Computed values

| formula | symmetry | case | theory | remark | result |
|---|---|---|---|---|---|
| Ca₄AsPO | I4mm, #107 | Co incorporated on the Ca sublattice (CoCa), 4b position, fractional coordinates 0, 0.5, 0.17 | r²SCAN with HSE06 band edges | further charges may be stable | full width at half maximum of the emission band at 300 K for electron capture at charge 0 0.41 eV |
| SiSeS | P2₁/c, #14 | N incorporated on the Se sublattice (NSe) | r²SCAN+rVV10 with HSE06 band edges | further charges may be stable | full width at half maximum of the emission band at 300 K for electron capture at charge 0 0.46 eV |
| Tb₃ONSe₂ | C2/m, #12 | C incorporated on the N sublattice (CN) | r²SCAN with HSE06 band edges | - | 300 K emission peak width (FWHM) for capture of a VBM hole by the -1 charge state 0.40 eV |
| monoclinic gallium(III) oxide | - | Zn incorporated on the Ga sublattice (ZnGa), 4i site at (0.09, 0, 0.29) | r²SCAN with HSE06 band edges | further charges may be stable | full width at half maximum of the emission band at 300 K for electron capture at charge 0 0.64 eV |
| Hf₃Ba₂O₈ | C2/m, #12 | missing Hf atom (VHf), Wyckoff site 4h, x = 0, y = 0.26, z = 0.5 | r²SCAN with HSE06 band edges | further charges may be stable | full width at half maximum of the emission band at 300 K for electron capture at charge -3 0.69 eV |
| Ta₂Bi₄O₁₁ | P1̄, #2 | Sn incorporated on the Bi sublattice (SnBi), 2i site at (0.07, 0.05, 0.32) | r²SCAN with HSE06 band edges | - | full width at half maximum of the emission band at 300 K for electron capture at charge 0 0.60 eV |
| lithium orthogermanate | Cmcm, #63 | Fe incorporated on the Li sublattice (FeLi), at (x, y, z) = (0.15, 0.27, 0.25), Wyckoff 8g | r²SCAN with HSE06 band edges | - | full width at half maximum of the emission band at 300 K for electron capture at charge +2 0.72 eV |
| TiLiF₅ | C2/c, #15 | missing F atom (VF), at (0.03, 0.26, 0.46), Wyckoff 8f | r²SCAN with HSE06 band edges | further charges may be stable; Its formation energy is below zero at every Fermi level, so either the crystal takes up this defect in bulk, or a competing phase that would limit it isn't listed | 300 K emission peak width (FWHM) for capture of a VBM hole by the 0 charge state 0.86 eV |
| clinopyroxene MgGeO3 | C2/c | Ge vacancy | r²SCAN with HSE06 band edges | further charges may be stable | 300 K emission peak width (FWHM) for capture of a VBM hole by the -1 charge state 0.75 eV |
| ScAgP₂Se₆ | P3̄1c, #163 | I incorporated on the Se sublattice (ISe) | r²SCAN+rVV10 with HSE06 band edges | further charges may be stable | full width at half maximum of the emission band at 300 K for electron capture at charge +1 0.41 eV |
| magnesia | Fm3̄m, #225 | Pt at an interstitial site (Ptᵢ) | DFT-HSE06 | further charges may be stable | full width at half maximum of the emission band at 300 K for electron capture at charge +1 0.79 eV |
| Rh2O3(II)-type aluminum oxide | - | Be incorporated on the Al sublattice (BeAl) | r²SCAN with HSE06 band edges | further charges may be stable | full width at half maximum of the emission band at 300 K for electron capture at charge 0 0.85 eV |
| HZO | Cmmm, #65 | Ta incorporated on the Zr sublattice (TaZr) | r²SCAN with HSE06 band edges | further charges may be stable | 300 K emission peak width (FWHM) for capture of a VBM hole by the 0 charge state 0.73 eV |
| aluminium sulfide | I4₁/amd, #141 | Ti incorporated on the Al sublattice (TiAl), Wyckoff site 16h, x = 0, y = 0.02, z = 0.67 | r²SCAN with HSE06 band edges | - | full width at half maximum of the emission band at 300 K for electron capture at charge +1 0.37 eV |
| lead fluoride sulfate | C2/c, #15 | O-on-F antisite (OF) | r²SCAN with HSE06 band edges | - | full width at half maximum of the emission band at 300 K for electron capture at charge 0 0.67 eV |
| SnAlSbO₆ | P3̄1c, #163 | W incorporated on the Sb sublattice (WSb) | r²SCAN with HSE06 band edges | further charges may be stable | 300 K emission peak width (FWHM) for capture of a VBM hole by the 0 charge state 0.62 eV |